Computed values

r²SCAN+rVV10 run on a free-standing (111) film of 6 cation layers cut from monoclinic (P21/c) HfO2, bare, doped with 2 Gd for Hf and 1 O vacancy per 49 Å² cell, dopants in the middle layers (remark: not checked against measurements) finished: E_sol (from bixbyite Gd₂O₃, releasing m-HfO₂) = 0.756 eV per Gd, absolute change in vacuum-level offset upon doping = 0.24 eV
PBEsol on r²SCAN+rVV10 geometries run on M-phase (P21/c) ZrO₂ (111) film with 6 layers of metal ions and vacuum on both sides, bare, doped with 2 Gd for Zr and 1 O vacancy per 49 Å² cell, dopants in the outermost cation layer (remark: not checked against measurements) finished: E_sol (from bixbyite Gd₂O₃, releasing m-ZrO₂) = -0.272 eV per Gd, doping-induced change in the vacuum level difference (dopant-side surface minus opposite surface) = -0.28 eV
PBEsol on r²SCAN+rVV10 geometries run on M-phase (P21/c) Hf₀.₅Zr₀.₅O₂ (-111) film with 6 layers of metal ions and vacuum on both sides, Hf and Zr in alternate planes, with 2 H2O taken up on each face, doped with 2 Gd for Hf and 1 O vacancy per 44 Å² cell, dopants in the second cation layer at the face with the higher vacuum level before doping (remark: not checked against measurements) finished: E_sol (from bixbyite Gd₂O₃, releasing m-HfO₂) = 0.411 eV per Gd